Si2GeO6 [#21]; DFT (r2SCAN) (remark: doubtful: it includes the strain energy of another functional's geometry); ΔH_mix relative to SiO2 (P6222) and GeO2 (P6222) 3.163 meV/atom